Computed values

r2SCAN predicts that N-site O (O_N) (next to 6 Nb) in orthorhombic TaNb3C2N2 (space group Pmm2) (doped with 25% oxygen) has an electronic density of states near the Fermi level (within about 0.4 eV) of 0.449 states/eV per atom.

PBEsol predicts that orthorhombic Ta2WMoAl12 (space group Pmmm) (remark: doubtful) has an electronic density of states near the Fermi level (within about 0.4 eV) of 0.375 states/eV per atom.

LDA predicts that Pb substituting for Al in TiCo4Al (space group F-43m) (1 in 4) has an electronic density of states near the Fermi level (within about 0.4 eV) of 1.351 states/eV per atom and a highest spin magnetic moment among all atomic sites of 0.000 Bohr magnetons.

LDA predicts that monoclinic CsRbLa2Si8 (space group C2) has an electronic density of states near the Fermi level (within about 0.4 eV) of 0.318 states/eV per atom and an energy relative to the composition-weighted average of CsLaSi4 and RbLaSi4 in their C2221 forms of 2.915 meV/atom.

PBE+rVV10L gives trigonal B2NSb (space group P3m1) an electronic density of states near the Fermi level (within about 0.4 eV) of 0.232 states/eV per atom.

r2SCAN predicts that a neutral vacant Si site (Va_Si) in pyrite-type SiAs2 (space group Pa-3) (24-atom host supercell) has an electronic density of states near the Fermi level (within about 0.4 eV) of 0.341 states/eV per atom.

PBE predicts that Mo substituting for Hf in Al4Hf2C5 (space group C2/m) (1 in 6) has an electronic density of states near the Fermi level (within about 0.4 eV) of 0.191 states/eV per atom.

r2SCAN+rVV10 gives Ta-site Bi (Bi_Ta) in hexagonal TaMoS2Se2 (space group P-6m2) (substitution level 1/4) an electronic density of states near the Fermi level (within about 0.4 eV) of 0.229 states/eV per atom.

optB88-vdW gives Ti substituting for Lu in LuPd3 (space group Pm-3m) (25% Ti) (remark: doubtful) an electronic density of states near the Fermi level (within about 0.4 eV) of 0.410 states/eV per atom.

PBEsol predicts that Ti3NbAl2C2 (space group P3m1) has an electronic density of states near the Fermi level (within about 0.4 eV) of 0.380 states/eV per atom.

PBE predicts that rhombohedral WTi4C5 (space group R-3m) has an electronic density of states near the Fermi level (within about 0.4 eV) of 0.257 states/eV per atom.

PBEsol gives a neutral N interstitial defect (N_i) in tetragonal SrAuSi3 (space group I4mm) (+0.75% biaxial strain in the (001) plane of the ordered structure, 25-atom supercell) an electronic density of states near the Fermi level (within about 0.4 eV) of 0.277 states/eV per atom.

PBE gives W substituting for Nb (site 1 of 2) in Nb4TiN5 (space group I4/mmm) (1 in 20) an electronic density of states near the Fermi level (within about 0.4 eV) of 0.460 states/eV per atom.

PBE predicts that monoclinic SnGe2Si5C4 (space group Pm) has an electronic density of states near the Fermi level (within about 0.4 eV) of 0.213 states/eV per atom.

PBE predicts that tetragonal Fe4Co3Ni (space group P4/mmm) has an electronic density of states near the Fermi level (within about 0.4 eV) of 0.938 states/eV per atom, an electron spin polarization in an energy window around EF of -66.69 %, a modulus of rigidity (Hill average) of 67.13 GPa, a Young's modulus (Voigt–Reuss–Hill average) of 179.6 GPa, an elastic stiffness c11 of 222.3 GPa and an elastic stiffness c12 of 169.9 GPa.

optB88-vdW predicts that S-site As (As_S) in trigonal HfSTe (space group P3m1) (substitution level 1/9) has an electronic density of states near the Fermi level (within about 0.4 eV) of 0.136 states/eV per atom.

PBEsol gives Zr-site Ti (Ti_Zr) in rhombohedral ZrNb3C4 (space group R-3m) (substitution level 1/4) an electronic density of states near the Fermi level (within about 0.4 eV) of 0.336 states/eV per atom.

PBE predicts that a neutral vacant C site (Va_C) in rhombohedral Zr4CN3 (space group R-3m) (32-atom host supercell) has an electronic density of states near the Fermi level (within about 0.4 eV) of 0.310 states/eV per atom.

PBE predicts that rhombohedral Ti8C5 (space group R-3m) has an electronic density of states near the Fermi level (within about 0.4 eV) of 0.509 states/eV per atom.

PBE predicts that Ga-site Al (Al_Ga) in hexagonal Ru3Ga (space group P6_3/mmc) (substitution level 1/6) has an electronic density of states near the Fermi level (within about 0.4 eV) of 1.311 states/eV per atom, an electron spin polarization in an energy window around EF of 2.96 %, a total magnetization of the cell of 4.092 Bohr magnetons and a highest spin magnetic moment among all atomic sites of 0.241 Bohr magnetons.

r2SCAN gives a neutral Si vacancy (site 3 of 5) in Co2Ni2Si7Ge (space group Fmm2) (24-atom cell) an electronic density of states near the Fermi level (within about 0.4 eV) of 0.281 states/eV per atom.

PBEsol predicts that trigonal MoSiC2 (space group P3m1) has an electronic density of states near the Fermi level (within about 0.4 eV) of 0.394 states/eV per atom.

WC gives rock salt ZrN (space group Fm-3m) an electronic density of states near the Fermi level (within about 0.4 eV) of 0.307 states/eV per atom.

LDA predicts that Ti-site Mn (Mn_Ti) in rhombohedral TiTaW2Mo4 (space group R-3m) (substitution level 1/4) (remark: doubtful: the k-mesh, or the interpolation on it, may be too coarse) has an electronic density of states near the Fermi level (within about 0.4 eV) of 0.599 states/eV per atom.